First-principles data

At the r2SCAN+rVV10 level, RuBaP in P4/nmm shows a shear modulus of 21 GPa and a Young's modulus of 53 GPa. At the DFT-r2SCAN level, Ni3Fe2 in C2/m shows a shear modulus of 74 GPa and a Young's modulus of 198 GPa. At the r2SCAN+rVV10 level, Na2GeSe3 in P21/c shows a shear modulus of 10 GPa and a Young's modulus of 26 GPa. According to DFT-r2SCAN, Ag9Cu in P4/mmm has a shear modulus of 28 GPa and a Young's modulus of 79 GPa.